Simulation summary

DFT (PBEsol) gives PtCd4 (I4/m) an E_form of -0.16 eV per atom.
DFT (r2SCAN) gives the (100) face of AuCuZn2 (Pmmn) (4.4 Å film) (remark: doubtful) a N(E) within ~0.2 eV of E_F of 0.297 states/eV per atom.
HSE12 predicts that a Ni_Cu center in BaCu2Al3 (Cmcm) (1 in 8) has a N(E) within ~0.4 eV of E_F of 0.226 states/eV per atom.
DFT (PBEsol) predicts that a V_Pd[0] center (site 1 of 4) in Mn2Pd9Al (P4/mmm) (48-atom cell, from the pure elements) has a formation enthalpy of 1.43 eV.